{"compound": "pristine TiN(100)", "system": "RuO4 adsorbed on a full inhibitor layer of pyrrole (bound by pyrrole → C4H4N* + ½ H2; 3.9 per nm²), 1.78 nm² cell", "method": "rev-vdW-DF2//r²SCAN+rVV10", "remark": "not checked against measurements; the inhibitors move aside, over an unknown barrier", "molecular adsorption energy (negative if bound) [eV]": -4.41}
{"compound": "(2×1)-O/W(110) with 1/2 ML of O at 3-fold sites", "system": "MoF6 adsorbed, 1.13 nm² cell", "method": "r²SCAN+rVV10", "remark": "not checked against measurements; includes a rearrangement of the surface", "molecular adsorption energy (negative if bound) [eV]": -1.91}